With DFT-PBEsol, we obtain for Sr_Y (site 1 of 2) in Y6PAs5 (C2/m) (1 out of 18) an energy of substitution of 1.68 eV.
Calculations on P_Ir in rutile IrO2 (1 out of 8) with BEEF-vdW yield an energy of substitution of -1.56 eV.
Calculations on Al_Cu in delafossite ScCuO2 (R-3m) (1 out of 7) with vdW-DF (remark: doubtful: it includes the strain energy of another functional's geometry) yield an energy of substitution of -0.95 eV.
Calculations on Ga_Cr in A15 Cr3Ge (1 out of 24) with DFT (LDA) (remark: doubtful: it includes the strain energy of another functional's geometry) yield an energy of substitution of 1.53 eV.
With r2SCAN+D3(BJ)-ATM, we obtain for P_N (next to 3 W and 3 Y) in YWN2 (Pnma) (1 out of 16) an energy of substitution of 2.78 eV.
Calculations on Cl_S (site 2 of 2) in Cd2Zn2S3Se (Fmm2) (1 out of 12) with DFT (LDA) (remark: doubtful: it includes the strain energy of another functional's geometry) yield an energy of substitution of 0.89 eV.
Calculations on S_Br in Tl5Te2Br (I4/mcm) (1 out of 4) with DFT-PBEsol yield an energy of substitution of 1.30 eV.
Calculations on Re_Ge (site 2 of 3) in IrGe4 (P3121) (1 out of 24) with PET-OMat-S (machine-learned potential) yield an energy of substitution of 1.97 eV.
With DFT-r2SCAN, we obtain for Se_Bi in Sc2SbBi (Pbcm) (1 out of 8) an energy of substitution of -1.77 eV.
Calculations on La_Ca (next to 3 Ag, 6 P and 3 Zn) in Ca3Ag2Zn2P4 (P-3m1) (1 out of 9) with PET-MAD-S 1.6 (machine-learned potential) yield an energy of substitution of -0.33 eV.
With optB88-vdW, we obtain for Ga_Si in CaAlSi (I41md) (1 out of 10) (remark: doubtful: it includes the strain energy of another functional's geometry) an energy of substitution of 0.02 eV.
With r2SCAN+D4, we obtain for Cl_Se (site 2 of 2) in SeS (P212121) (1 out of 16) (remark: doubtful: it includes the strain energy of another functional's geometry) an energy of substitution of 0.30 eV.
With MACE-MPA-0 (machine-learned potential), we obtain for Hf_Ti (site 1 of 8) in Ti2Ta (P21/m) (1 out of 32) an energy of substitution of 0.19 eV.
With optPBE-vdW, we obtain for Mg_Al (next to 4 P) in InAl3P3Sb (R3m) (1 out of 12) an energy of substitution of 0.14 eV.
With PET-OMat-S (machine-learned potential), we obtain for W_As in Cu3AsS4 (Pmn21) (1 out of 4) an energy of substitution of -0.89 eV.
With SevenNet-0 (machine-learned potential), we obtain for O_N (site 1 of 4) in Hf4ZrCN4 (I4mm) (1 out of 20) an energy of substitution of -1.15 eV.
With r2SCAN+D3(BJ)-ATM+SOC, we obtain for Bi substituting for Si in HfPdSi (Pnma) (1 in 8) an energy of substitution of 2.65 eV.
Calculations on Ir substituting for Al in Cr2AlC MAX phase (P63/mmc) (1 in 8) with DFT-r2SCAN (remark: doubtful: the cells may be in different spin or electronic states, so their differences needn't come from the stated change) yield an energy of substitution of -0.69 eV.
Calculations on Te substituting for As (site 5 of 7) in InGa6As7 (Cm) (1 in 21) with r2SCAN+SOC (remark: doubtful: it includes the strain energy of another functional's geometry) yield an energy of substitution of 0.92 eV.
With r2SCAN+SOC, we obtain for Sn substituting for Al in PtZn2Al (P63/mmc) (1 in 8) an energy of substitution of 1.39 eV.
Calculations on S_As (site 1 of 2) in Ga5As3Se3 (Pmm2) (1 out of 12) with rVV10 yield an energy of substitution of 0.00 eV.
With DFT-HSE06, we obtain for In_Si in FeSi (Pm-3m) (1 out of 16) an energy of substitution of 3.09 eV.
Calculations on C_O (site 2 of 2) in post-perovskite MgSiO3 (1 out of 36) with DFT-r2SCAN yield an energy of substitution of 8.44 eV.
With DFT-HSE06, we obtain for Sn_Zr (site 3 of 3) in ScZr5N6 (C2/m) (1 out of 15) an energy of substitution of 6.48 eV.